Computed values

r2SCAN+rVV10 gives Li3Mg5GeBi3 (R3m) an electron mass (in the ab plane) of 0.23 m_e and an electron mass (along c) of 0.63 m_e.

r2SCAN+rVV10 gives C4H8N4 (#14) an electron mass (at 15° from [101]) of 1.6 m_e, an electron mass (along b) of 2.3 m_e and an electron mass (at 26° from [10−1]) of 3.7 m_e.